At the r2SCAN+U+rVV10 shifted to the HSE06 gap level, TiMgTlCl6 (Cc) shows a calculated offset of the absorption onset above the band gap of 0.18 eV, an absorption threshold for vertical transitions at α = 10 μm⁻¹ of 4.67 eV, an absorption coefficient at 589 nm from direct transitions of 0.00 per μm and an ideal solar cell efficiency for a 0.5 μm thick absorber with direct absorption only of 2.4 %.
According to r2SCAN+rVV10 shifted to the HSE06 gap, C15H9BF2O3 (P-1) has a calculated offset of the absorption onset above the band gap of 0.34 eV, an absorption threshold for vertical transitions at α = 10 μm⁻¹ of 2.93 eV, an absorption coefficient at 589 nm from direct transitions of 0.00 per μm and an ideal solar cell efficiency for a 0.5 μm thick absorber with direct absorption only of 5.7 %.